Relaxed structures from a DFT study of interstitial O near the interface of Al2O3 on GaN(0001)

They can include metastable forms and reference structures, such as a clean host or a free molecule. Learned potentials proposed many of the starting structures, and made any amorphous part.

A periodic cell (Al52Ga75H4N75O80, charge +2, net moment 2 μB), relaxed in r2SCAN:
286
Lattice="11.4785 0 0 -0.4415 11.47 0 -0.3313 -0.3754 23.6772" pbc="T T T"
N 7.855 5.496 0.045
N 0.759 10.09 0
N 8.731 2.46 0.103
N 2.518 4.017 0.061
N 10.943 4.79 0.108
N 6.532 0.183 0.212
N 0.324 1.694 0.172
N 4.751 6.256 0.153
N 1.668 7.063 0.226
N 6.965 8.547 0.155
N 3.891 9.373 0.194
N 10.037 7.835 0.293
N 9.137 10.89 0.277
Ga 5.145 1.488 0.644
Ga 2.494 10.668 0.638
Ga 2.143 2.212 0.668
Ga 10.465 3.016 0.746
Ga 7.346 3.735 0.656
Ga 4.304 4.46 0.728
Ga 8.292 0.741 0.832
Ga 1.212 5.244 0.776
Ga 9.572 6.002 0.786
Ga 6.55 6.74 0.75
Ga 3.468 7.544 0.752
Ga 0.336 8.363 0.808
Ga 5.684 9.841 0.761
Ga 10.947 11.348 0.768
Ga 8.689 9.088 0.869
N 2.459 10.693 2.594
N 5.172 1.432 2.655
N 2.091 2.225 2.651
N 10.491 2.981 2.707
N 7.389 3.728 2.671
N 4.302 4.486 2.703
N 1.222 5.279 2.731
N 9.61 6.018 2.747
N 6.525 6.782 2.747
N 3.433 7.554 2.716
N 5.645 9.854 2.743
N 10.923 11.389 2.721
N 8.269 0.694 2.77
N 0.355 8.339 2.758
N 8.714 9.09 2.82
Ga 3.797 9.407 3.005
Ga 6.495 0.189 3.345
Ga 3.406 0.965 3.303
Ga 0.34 1.71 3.336
Ga 5.637 3.207 3.313
Ga 2.538 3.988 3.338
Ga 7.849 5.486 3.344
Ga 4.754 6.259 3.333
Ga 6.949 8.559 3.3
Ga 8.723 2.489 3.351
Ga 10.941 4.751 3.368
Ga 1.672 7.051 3.373
Ga 10.067 7.795 3.37
Ga 0.761 10.131 3.365
Ga 9.162 10.897 3.377
N 3.514 9.68 4.948
N 6.533 0.146 5.311
N 3.397 1.006 5.28
N 0.335 1.7 5.305
N 8.748 2.469 5.314
N 5.668 3.167 5.283
N 2.538 4.005 5.308
N 10.946 4.746 5.329
N 7.872 5.505 5.305
N 4.808 6.184 5.298
N 1.692 7.039 5.336
N 10.1 7.786 5.33
O 7.075 8.546 5.349
N 0.701 10.126 5.323
N 9.149 10.874 5.337
N 4.326 8.943 5.584
Ga 4.333 4.402 5.928
Ga 11.339 -0.051 5.996
Ga 8.301 0.711 5.974
Ga 5.179 1.416 5.958
Ga 2.073 2.252 5.976
Ga 10.507 2.97 5.981
Ga 7.416 3.715 5.955
Ga 1.208 5.248 5.994
Ga 9.631 6.009 5.977
Ga 6.539 6.681 5.981
Ga 0.382 8.321 5.997
Ga 8.898 9.094 6.008
Ga 2.33 10.83 6.012
Ga 3.433 7.259 6.073
Ga 5.905 9.92 6.106
N -0.068 -0.103 7.945
N 8.305 0.664 7.918
N 5.188 1.424 7.897
N 2.103 2.19 7.932
N 10.528 2.944 7.937
N 7.423 3.729 7.9
N 4.327 4.486 7.869
N 9.621 6.012 7.92
N 6.556 6.809 7.89
N 0.366 8.302 7.942
N 8.784 9.077 7.923
N 2.545 10.616 7.899
N 1.225 5.249 7.959
N 3.435 7.517 7.957
N 5.699 9.872 7.972
Ga 5.649 3.213 8.52
Ga 4.799 6.255 8.541
Ga 3.879 9.339 8.528
Ga 6.538 0.222 8.613
Ga 3.434 0.93 8.603
Ga 0.355 1.664 8.645
Ga 8.754 2.449 8.56
Ga 2.579 3.967 8.56
Ga 10.915 4.734 8.599
Ga 7.867 5.507 8.579
Ga 1.667 7.033 8.625
Ga 10.091 7.767 8.612
Ga 7.025 8.58 8.58
Ga 0.79 10.07 8.635
Ga 9.206 10.879 8.605
N 5.643 3.238 10.436
N 4.804 6.302 10.437
N 6.503 0.245 10.535
N 3.41 0.913 10.54
N 8.754 2.439 10.487
N 2.613 3.965 10.51
N 7.829 5.52 10.528
N 7.01 8.645 10.481
N 3.869 9.365 10.459
N 9.228 10.874 10.535
N 0.354 1.625 10.627
N 10.888 4.733 10.562
N 1.708 7.018 10.582
N 10.085 7.743 10.55
N 0.813 10.009 10.581
Ga 1.236 5.202 11.029
Ga 7.404 3.704 11.065
Ga 4.388 4.536 11.095
Ga 6.529 6.844 11.118
Ga 3.506 7.579 11.099
Ga 8.794 9.1 11.125
Ga 5.644 9.911 11.08
Ga 8.3 0.662 11.209
Ga 5.152 1.513 11.194
Ga 2.131 2.2 11.216
Ga 10.487 2.919 11.164
Ga 2.552 10.598 11.216
Ga 9.551 6.009 11.299
Ga 0.351 8.23 11.285
Ga -0.497 11.264 11.318
H 8.349 0.593 12.737
O 1.112 5.024 12.849
O 7.324 3.349 12.878
O 4.799 4.782 12.919
O 6.6 7.381 12.862
O 3.9 7.509 12.891
O 9.089 8.959 12.94
O 5.332 9.998 12.881
O 4.772 1.95 12.951
O 1.837 2.444 13.041
O 10.402 3 13.088
O 9.047 6.125 13.139
O -0.238 10.705 13.1
O 2.561 10.822 13.085
O 0.234 7.846 13.171
Al 8.157 7.67 13.696
Al 5.611 3.308 13.76
Al 0.517 3.587 13.806
Al 5.306 8.391 13.827
Al 8.733 2.898 13.901
Al 4.047 6.067 13.924
Al 0.852 6.376 13.955
Al 4.161 10.903 13.953
Al 10.581 9.202 14.096
Al 1.142 11.131 14.321
Al 2.861 2.391 14.514
O 8.664 1.326 14.757
O -0.276 5.224 14.835
O 2.448 6.194 14.758
Al 9.355 5.729 14.922
O 6.971 8.632 14.865
O 5.55 0.478 15.008
O 4.127 3.6 14.989
O 4.255 9.428 14.978
O 5.089 6.864 15.074
O 9.65 7.622 15.105
O 3.067 0.726 15.198
O 0.433 0.774 15.198
O 6.663 2.98 15.228
O 8.982 4.018 15.191
O 0.713 9.607 15.232
O 9.449 10.249 15.232
Al 10.157 0.506 15.387
O 1.381 3.135 15.355
Al 7.035 1.176 15.599
O 7.542 5.953 15.651
Al 7.962 9.651 15.956
Al 6.509 7.325 16.138
Al 7.462 4.231 16.287
Al 4.512 0.846 16.499
Al 2.443 6.509 16.501
Al 0.637 1.996 16.643
Al -0.134 5.098 16.642
O 7.258 11.104 16.573
Al 4.335 3.968 16.719
Al 4.083 9.173 16.667
O 10.333 1.483 16.84
O 0.75 6.565 16.849
O 2.612 8.224 16.856
Al 0.974 9.057 16.887
O 9.745 5.831 16.971
Al 9.617 7.614 17.023
O 7.971 8.277 17.093
O 6.147 1.453 17.21
O 3.806 2.37 17.265
O 5.914 4.541 17.353
O 3.215 5.216 17.417
O 5.336 8.067 17.357
O 10.759 8.905 17.437
O 0.043 3.594 17.515
O 3.981 10.765 17.466
O 8.496 3.832 17.777
Al 9.532 2.46 18.035
Al 7.134 0.376 18.088
O 1.519 1.411 18.132
O 1.551 9.849 18.469
Al 9.056 5.367 18.7
O 8.483 1.192 18.769
Al 3.274 2.318 18.948
O 9.69 7.227 19.015
Al 5.068 7.682 19.063
Al 10.257 9.31 19.111
Al 1.523 -0.026 19.194
Al 5.885 4.641 19.175
O 5.899 10.8 19.26
O -0.639 11.027 19.296
Al 0.306 3.474 19.382
O 2.133 3.683 19.373
Al 2.917 5.329 19.366
O 4.641 6.016 19.431
O 1.654 6.649 19.445
O 3.746 8.816 19.445
O 8.673 10.13 19.372
Al 4.089 10.658 19.359
O 10.554 2.207 19.495
O 10.691 4.961 19.477
O 3.393 0.608 19.607
Al 1.938 8.45 19.645
Al 9.859 0.508 19.68
O 4.804 3.275 19.652
O 7.521 5.215 19.702
Al -0.206 6.675 19.826
O 6.494 8.092 19.944
Al 7.101 9.689 19.866
O 0.104 8.517 20.085
O 1.571 -0.281 21.124
O 6.717 2.072 21.345
O 0.523 3.614 21.313
O 3.026 5.158 21.3
O 3.976 10.63 21.332
O 9.32 0.634 21.416
O 3.406 2.302 21.542
Al 5.229 2.939 21.518
O 5.799 4.764 21.536
O 2.029 8.648 21.474
Al 3.16 0.474 21.633
O 8.945 3.857 21.578
Al 7.591 5.128 21.627
O 10.784 6.328 21.569
O 7.218 9.76 21.642
O 8.011 6.913 21.734
O 10 9.26 21.736
Al 0.452 9.589 21.727
Al 2.227 3.652 21.835
O 4.827 7.646 21.76
Al 8.336 2.132 21.883
Al 10.596 4.522 21.888
Al 6.626 8.065 21.872
Al 4.476 5.895 21.955
Al 3.657 9.007 21.989
Al 9.617 7.527 22.135
Al 8.746 10.478 22.127
H -0.032 1.3 22.827
H 6.239 -0.208 22.867
H 1.316 6.71 22.882
N 3.081 0.54 23.612
N 5.255 2.864 23.65

A periodic cell (Al52Ga75H4N75O80), relaxed in r2SCAN:
286
Lattice="11.4785 0 0 -0.4415 11.47 0 -0.3313 -0.3754 23.6772" pbc="T T T"
N 7.859 5.501 0.045
N 0.775 10.089 0.003
N 8.741 2.463 0.107
N 2.524 4.015 0.074
N 10.954 4.792 0.124
N 6.969 8.549 0.144
N 6.542 0.188 0.208
N 0.333 1.693 0.182
N 4.749 6.269 0.168
N 1.681 7.069 0.236
N 3.906 9.377 0.175
N 10.044 7.836 0.292
N 9.15 10.888 0.281
Ga 5.153 1.485 0.668
Ga 2.156 2.203 0.695
Ga 7.352 3.739 0.675
Ga 2.524 10.649 0.692
Ga 8.299 0.739 0.846
Ga 10.476 3.014 0.766
Ga 4.31 4.472 0.755
Ga 1.226 5.253 0.8
Ga 9.576 6.007 0.804
Ga 6.551 6.751 0.777
Ga 3.477 7.581 0.806
Ga 0.346 8.365 0.824
Ga 5.682 9.842 0.789
Ga 10.964 11.342 0.789
Ga 8.686 9.085 0.887
N 2.491 10.664 2.616
N 5.18 1.433 2.661
N 2.105 2.218 2.662
N 10.503 2.983 2.717
N 7.394 3.729 2.675
N 4.309 4.492 2.711
N 1.231 5.279 2.743
N 3.433 7.582 2.735
N 5.691 9.869 2.718
N 10.943 11.384 2.732
N 8.291 0.701 2.772
N 9.614 6.019 2.755
N 6.527 6.787 2.753
N 0.358 8.339 2.763
N 8.723 9.088 2.821
Ga 3.416 0.933 3.339
Ga 5.635 3.206 3.33
Ga 3.877 9.418 3.279
Ga 6.51 0.183 3.365
Ga 0.353 1.705 3.35
Ga 8.731 2.489 3.367
Ga 2.55 3.984 3.357
Ga 10.95 4.756 3.383
Ga 7.845 5.493 3.36
Ga 4.747 6.288 3.383
Ga 1.688 7.062 3.389
Ga 10.073 7.803 3.387
Ga 6.942 8.566 3.362
Ga 0.801 10.127 3.387
Ga 9.177 10.892 3.389
N 3.829 9.998 5.079
N 4.522 8.634 5.242
N 6.601 0.169 5.316
N 3.375 1.031 5.299
N 0.331 1.7 5.315
N 8.76 2.474 5.325
N 5.675 3.137 5.29
N 2.53 3.999 5.321
N 10.954 4.748 5.34
N 7.875 5.5 5.314
N 4.825 6.081 5.318
N 1.696 7.037 5.345
N 10.121 7.785 5.34
O 7.185 8.499 5.327
N 0.733 10.119 5.339
N 9.184 10.876 5.343
Ga 5.181 1.374 5.931
Ga 4.334 4.365 5.94
Ga 6.523 6.72 5.949
Ga 11.375 -0.067 5.995
Ga 8.32 0.695 5.974
Ga 2.071 2.242 5.98
Ga 10.511 2.971 5.982
Ga 7.411 3.713 5.95
Ga 1.224 5.262 5.993
Ga 9.629 6.014 5.969
Ga 3.486 7.329 6.008
Ga 0.397 8.322 5.995
Ga 8.888 9.093 5.996
Ga 5.65 9.916 5.996
Ga 2.433 10.749 6.006
N 8.301 0.666 7.927
N 5.174 1.422 7.89
N 2.088 2.194 7.947
N 10.519 2.947 7.946
N 7.413 3.729 7.904
N 4.315 4.473 7.886
N 9.611 6.013 7.921
N 6.544 6.812 7.878
N 3.416 7.523 7.94
N 8.774 9.082 7.923
N 5.644 9.882 7.916
N 2.515 10.622 7.941
N -0.078 -0.1 7.955
N 1.214 5.249 7.968
N 0.353 8.304 7.95
Ga 5.638 3.203 8.51
Ga 4.778 6.265 8.503
Ga 6.983 8.606 8.514
Ga 3.856 9.339 8.512
Ga 6.519 0.203 8.57
Ga 3.421 0.926 8.592
Ga 0.346 1.663 8.64
Ga 8.741 2.448 8.552
Ga 2.568 3.966 8.558
Ga 10.906 4.738 8.588
Ga 7.847 5.517 8.556
Ga 1.667 7.038 8.602
Ga 10.075 7.774 8.596
Ga 0.78 10.075 8.631
Ga 9.196 10.879 8.592
N 5.634 3.238 10.437
N 4.79 6.304 10.42
N 6.991 8.656 10.442
N 6.49 0.242 10.513
N 3.4 0.918 10.547
N 8.741 2.444 10.489
N 2.6 3.967 10.518
N 7.816 5.525 10.518
N 10.071 7.745 10.546
N 3.853 9.364 10.462
N 9.217 10.877 10.533
N 0.344 1.627 10.636
N 10.876 4.735 10.563
N 1.694 7.019 10.581
N 0.797 10.01 10.591
Ga 1.224 5.205 11.018
Ga 7.392 3.711 11.054
Ga 4.379 4.542 11.076
Ga 6.516 6.86 11.076
Ga 3.493 7.577 11.081
Ga 8.773 9.101 11.097
Ga 5.629 9.912 11.054
Ga 8.281 0.661 11.188
Ga 5.146 1.51 11.18
Ga 2.123 2.203 11.213
Ga 10.475 2.92 11.152
Ga 2.541 10.601 11.206
Ga 9.535 6.011 11.28
Ga 0.338 8.23 11.269
Ga -0.512 11.265 11.309
H 8.318 0.603 12.721
O 1.1 5.023 12.847
O 6.588 7.386 12.835
O 7.315 3.367 12.878
O 4.772 4.775 12.918
O 3.885 7.506 12.883
O 9.075 8.961 12.925
O 5.332 9.994 12.871
O 4.787 1.933 12.951
O 1.832 2.447 13.05
O 10.392 2.999 13.088
O 9.034 6.128 13.136
O -0.251 10.707 13.101
O 2.556 10.832 13.091
O 0.222 7.851 13.173
Al 5.601 3.307 13.749
Al 8.144 7.671 13.668
Al 0.506 3.585 13.799
Al 5.296 8.383 13.805
Al 8.724 2.901 13.89
Al 4.027 6.067 13.916
Al 0.836 6.376 13.945
Al 4.167 10.895 13.936
Al 10.569 9.202 14.078
Al 1.132 11.141 14.309
Al 2.842 2.4 14.529
O 8.648 1.329 14.752
O -0.292 5.231 14.833
O 2.429 6.2 14.76
Al 9.339 5.734 14.917
O 6.964 8.623 14.853
O 5.531 0.469 15.013
O 4.117 3.596 14.997
O 4.25 9.42 14.97
O 5.082 6.858 15.059
O 9.645 7.625 15.103
O 3.04 0.745 15.221
O 0.413 0.787 15.174
O 6.649 2.977 15.228
O 8.973 4.016 15.188
O 0.71 9.628 15.235
O 9.438 10.246 15.221
Al 10.141 0.503 15.37
O 1.359 3.147 15.363
Al 7.019 1.174 15.593
O 7.527 5.943 15.648
Al 7.955 9.642 15.946
Al 6.499 7.319 16.125
Al 7.457 4.223 16.29
Al 4.493 0.844 16.502
Al 2.42 6.498 16.507
Al 0.62 1.977 16.636
Al -0.16 5.071 16.637
O 7.249 11.096 16.561
Al 4.338 3.966 16.726
Al 4.069 9.163 16.66
O 10.318 1.447 16.84
O 2.586 8.222 16.845
O 0.742 6.509 16.893
Al 0.973 9.103 16.892
O 9.726 5.829 16.962
Al 9.618 7.614 17.022
O 7.966 8.271 17.082
O 6.142 1.444 17.208
O 3.808 2.372 17.285
O 5.326 8.058 17.346
O 5.918 4.53 17.364
O 3.224 5.219 17.411
O 10.763 8.907 17.436
O -0.013 3.559 17.509
O 3.972 10.757 17.458
O 8.498 3.825 17.774
Al 9.554 2.464 18.029
Al 7.141 0.372 18.081
O 1.495 1.392 18.114
O 1.553 9.861 18.472
Al 9.056 5.365 18.698
O 8.486 1.196 18.761
Al 3.309 2.332 18.981
O 9.692 7.23 19.004
Al 5.069 7.681 19.061
Al 10.256 9.304 19.12
Al 1.521 -0.017 19.203
Al 5.891 4.645 19.193
O 2.132 3.684 19.345
O 8.666 10.129 19.343
O 5.898 10.799 19.251
O -0.641 11.021 19.311
Al 0.307 3.474 19.385
O 10.704 4.967 19.444
Al 2.924 5.327 19.372
O 4.645 6.015 19.415
O 3.744 8.815 19.419
Al 4.084 10.658 19.357
O 10.558 2.202 19.504
O 1.669 6.648 19.453
O 3.392 0.612 19.595
Al 1.94 8.451 19.645
Al 9.854 0.505 19.679
O 4.813 3.279 19.666
O 7.531 5.213 19.705
Al -0.199 6.672 19.817
O 6.498 8.094 19.931
Al 7.103 9.69 19.864
O 0.11 8.508 20.076
O 1.576 -0.274 21.125
O 6.729 2.092 21.341
O 0.533 3.631 21.308
O 3.041 5.146 21.299
O 3.973 10.627 21.314
O 9.314 0.63 21.412
O 3.401 2.301 21.532
O 5.802 4.777 21.533
O 2.036 8.656 21.462
Al 5.238 2.947 21.557
O 8.96 3.862 21.58
O 10.781 6.323 21.557
O 7.229 9.759 21.633
Al 3.162 0.469 21.66
Al 7.599 5.132 21.651
O 8.02 6.918 21.722
O 4.828 7.645 21.737
O 10.005 9.261 21.72
Al 0.465 9.594 21.745
Al 8.344 2.137 21.898
Al 2.231 3.653 21.866
Al 10.605 4.524 21.92
Al 6.63 8.065 21.883
Al 4.475 5.9 21.985
Al 3.662 9.009 22
Al 9.624 7.528 22.142
Al 8.753 10.478 22.141
H -0.02 1.297 22.838
H 6.248 -0.198 22.864
H 1.34 6.717 22.893
N 3.09 0.532 23.62
N 5.257 2.87 23.647

A periodic cell (Al52Ga75H4N75O80, charge +1, net moment 1 μB), relaxed in r2SCAN:
286
Lattice="11.4785 0 0 -0.4415 11.47 0 -0.3313 -0.3754 23.6772" pbc="T T T"
N 7.87 5.469 0.008
N 0.791 10.08 0.037
N 8.743 2.445 0.101
N 2.515 3.996 0.07
N 10.95 4.779 0.116
N 4.726 6.249 0.128
N 6.541 0.178 0.213
N 0.333 1.681 0.185
N 6.96 8.54 0.155
N 3.897 9.359 0.174
N 1.68 7.056 0.25
N 10.047 7.821 0.283
N 9.156 10.886 0.274
Ga 5.152 1.481 0.661
Ga 2.154 2.187 0.69
Ga 7.353 3.716 0.653
Ga 4.301 4.455 0.725
Ga 6.54 6.696 0.693
Ga 2.54 10.621 0.735
Ga 8.302 0.725 0.841
Ga 10.473 3.003 0.758
Ga 1.219 5.236 0.79
Ga 9.573 5.994 0.787
Ga 3.481 7.565 0.797
Ga 0.341 8.35 0.828
Ga 8.702 9.083 0.848
Ga 5.656 9.841 0.775
Ga 10.967 11.333 0.788
N 6.507 6.692 2.634
N 5.181 1.431 2.658
N 2.108 2.191 2.665
N 10.501 2.97 2.716
N 7.395 3.697 2.659
N 4.291 4.467 2.692
N 1.223 5.261 2.738
N 9.605 6.012 2.749
N 3.441 7.56 2.747
N 5.64 9.863 2.729
N 2.541 10.614 2.71
N 10.952 11.369 2.736
N 8.289 0.677 2.777
N 0.347 8.325 2.771
N 8.722 9.087 2.79
Ga 6.928 8.499 3.114
Ga 3.428 0.932 3.335
Ga 0.352 1.696 3.348
Ga 5.634 3.208 3.313
Ga 2.537 3.965 3.346
Ga 7.839 5.461 3.328
Ga 4.745 6.241 3.324
Ga 6.508 0.188 3.356
Ga 8.731 2.471 3.361
Ga 10.939 4.747 3.38
Ga 1.673 7.039 3.382
Ga 10.049 7.797 3.381
Ga 3.874 9.353 3.356
Ga 0.793 10.108 3.394
Ga 9.181 10.88 3.392
N 6.836 8.105 4.987
N 6.506 0.269 5.315
N 3.42 0.938 5.305
N 0.361 1.72 5.309
N 8.759 2.448 5.322
N 5.636 3.248 5.283
N 2.518 3.975 5.309
N 10.941 4.762 5.339
N 7.876 5.428 5.291
N 4.703 6.236 5.288
N 1.679 7.044 5.336
N 10.059 7.813 5.347
N 3.884 9.363 5.325
N 0.782 10.105 5.347
N 9.246 10.939 5.348
O 7.121 9.172 5.766
Ga 4.271 4.469 5.929
Ga -0.037 -0.029 6.004
Ga 8.302 0.686 5.98
Ga 5.161 1.511 5.955
Ga 2.103 2.208 5.98
Ga 10.515 2.974 5.981
Ga 7.419 3.677 5.955
Ga 1.223 5.262 5.989
Ga 9.604 6.017 5.976
Ga 6.47 6.52 5.982
Ga 3.445 7.562 5.959
Ga 0.38 8.31 5.995
Ga 2.523 10.639 5.982
Ga 9.042 9.222 6.121
Ga 5.45 10.128 6.095
N 8.294 0.67 7.932
N 5.173 1.468 7.903
N 2.101 2.209 7.94
N 10.522 2.958 7.942
N 7.415 3.741 7.904
N 4.313 4.522 7.871
N 9.61 6.03 7.923
N 6.546 6.82 7.873
N 3.433 7.585 7.904
N 0.358 8.316 7.946
N 2.53 10.637 7.929
N -0.064 -0.079 7.959
N 1.22 5.266 7.96
N 8.823 9.114 8.002
N 5.599 9.928 7.977
Ga 5.633 3.249 8.521
Ga 4.764 6.309 8.504
Ga 6.988 8.64 8.486
Ga 6.514 0.25 8.615
Ga 3.422 0.942 8.6
Ga 0.358 1.685 8.647
Ga 8.744 2.461 8.558
Ga 2.572 3.986 8.556
Ga 10.91 4.751 8.589
Ga 7.854 5.529 8.574
Ga 1.685 7.056 8.589
Ga 10.097 7.774 8.636
Ga 3.836 9.367 8.588
Ga 0.79 10.091 8.632
Ga 9.213 10.922 8.64
N 5.633 3.263 10.441
N 4.786 6.332 10.415
N 6.994 8.676 10.424
N 6.488 0.269 10.545
N 3.4 0.932 10.549
N 8.742 2.461 10.491
N 2.605 3.985 10.511
N 7.819 5.541 10.524
N 3.848 9.38 10.509
N 0.349 1.645 10.635
N 10.879 4.75 10.559
N 1.702 7.036 10.567
N 10.08 7.754 10.569
N 0.801 10.026 10.589
N 9.219 10.905 10.566
Ga 1.227 5.223 11.017
Ga 7.393 3.728 11.064
Ga 4.38 4.568 11.082
Ga 6.518 6.882 11.072
Ga 3.49 7.589 11.11
Ga 8.775 9.115 11.104
Ga 5.637 9.927 11.072
Ga 8.282 0.689 11.218
Ga 5.138 1.538 11.198
Ga 2.126 2.224 11.216
Ga 10.479 2.936 11.158
Ga 2.536 10.621 11.229
Ga 9.54 6.02 11.297
Ga 0.349 8.245 11.28
Ga -0.503 11.283 11.325
H 8.319 0.64 12.748
O 1.104 5.038 12.844
O 6.596 7.4 12.829
O 7.317 3.372 12.882
O 4.787 4.797 12.913
O 3.886 7.505 12.902
O 9.08 8.969 12.929
O 5.345 9.993 12.885
O 4.762 1.974 12.96
O 1.833 2.463 13.047
O 10.396 3.009 13.087
O 9.035 6.131 13.142
O -0.238 10.715 13.107
O 2.564 10.84 13.104
O 0.233 7.861 13.177
Al 8.15 7.678 13.675
Al 5.605 3.331 13.756
Al 0.511 3.598 13.803
Al 5.305 8.378 13.817
Al 8.729 2.904 13.895
Al 4.029 6.062 13.934
Al 4.173 10.882 13.948
Al 0.841 6.384 13.953
Al 10.575 9.21 14.086
Al 1.139 11.152 14.324
Al 2.858 2.413 14.519
O 8.652 1.336 14.764
O -0.288 5.232 14.831
O 2.429 6.202 14.771
Al 9.341 5.735 14.924
O 6.969 8.621 14.859
O 5.532 0.477 15.006
O 4.116 3.635 14.993
O 4.257 9.415 14.98
O 5.092 6.857 15.066
O 9.649 7.627 15.105
O 0.416 0.794 15.178
O 3.041 0.756 15.223
O 6.645 2.983 15.233
O 8.976 4.017 15.191
O 0.714 9.634 15.24
O 9.442 10.249 15.225
Al 10.144 0.506 15.38
O 1.369 3.153 15.362
Al 7.02 1.178 15.596
O 7.532 5.944 15.656
Al 7.959 9.644 15.95
Al 6.505 7.319 16.136
Al 7.458 4.225 16.295
Al 4.495 0.845 16.498
Al 2.419 6.5 16.517
Al 0.629 1.983 16.636
Al -0.156 5.07 16.636
O 7.247 11.095 16.563
Al 4.341 3.975 16.727
Al 4.072 9.161 16.669
O 10.329 1.443 16.852
O 0.739 6.514 16.894
O 2.589 8.222 16.855
Al 0.975 9.1 16.895
O 9.73 5.826 16.962
Al 9.619 7.612 17.025
O 7.969 8.274 17.09
O 6.14 1.444 17.209
O 3.809 2.377 17.268
O 5.917 4.536 17.372
O 3.225 5.222 17.423
O 5.326 8.054 17.356
O 10.765 8.905 17.437
O -0.003 3.561 17.508
O 3.974 10.758 17.461
O 8.498 3.821 17.776
Al 9.548 2.457 18.03
Al 7.136 0.371 18.082
O 1.516 1.399 18.122
O 1.554 9.857 18.478
Al 9.057 5.361 18.696
O 8.484 1.188 18.764
Al 3.277 2.314 18.95
O 9.693 7.222 19.006
Al 5.067 7.676 19.068
Al 10.266 9.306 19.116
Al 1.527 -0.021 19.208
Al 5.884 4.634 19.2
O 2.125 3.674 19.348
O 5.9 10.794 19.255
O -0.634 11.022 19.306
Al 0.303 3.467 19.382
Al 2.915 5.318 19.368
O 4.639 6.011 19.441
O 3.743 8.813 19.434
O 8.678 10.123 19.364
Al 4.085 10.656 19.359
O 10.556 2.196 19.501
O 10.701 4.958 19.453
O 1.666 6.644 19.452
O 3.388 0.604 19.603
Al 1.937 8.445 19.647
Al 9.858 0.501 19.675
O 4.796 3.265 19.663
O 7.529 5.207 19.703
Al -0.198 6.665 19.814
O 6.498 8.09 19.936
Al 7.107 9.686 19.863
O 0.108 8.504 20.08
O 1.573 -0.285 21.141
O 6.726 2.076 21.341
O 0.527 3.608 21.309
O 3.022 5.131 21.291
O 3.975 10.623 21.327
O 9.323 0.626 21.409
Al 5.231 2.929 21.536
O 5.8 4.761 21.519
O 2.032 8.642 21.47
O 3.4 2.281 21.557
O 8.962 3.844 21.566
Al 7.602 5.117 21.629
O 10.787 6.312 21.558
O 7.235 9.753 21.638
Al 3.159 0.455 21.67
O 8.018 6.911 21.726
O 4.83 7.641 21.741
O 10.022 9.255 21.743
Al 0.47 9.585 21.759
Al 8.346 2.124 21.885
Al 2.225 3.634 21.855
Al 10.603 4.51 21.904
Al 4.465 5.89 21.938
Al 6.63 8.061 21.876
Al 3.658 8.999 21.991
Al 9.629 7.516 22.13
Al 8.762 10.474 22.128
H -0.021 1.285 22.84
H 6.249 -0.208 22.868
H 1.342 6.708 22.907
N 5.256 2.856 23.641
N 3.088 0.503 23.65
